Calculated properties

Crystal, System, Method, Remark, C_Q(¹⁷O) [MHz], EFG asymmetry parameter η
low-density amorphous InGaZnO4 (5.24 g/cm³), "O atom (bonded to 3 Zn at 1.93 to 1.96 Å), sample 5, generated by quenching, no defect introduced", DFT-r2SCAN, such values missed their lab check; a learned potential made the glass, -3.08, 0.72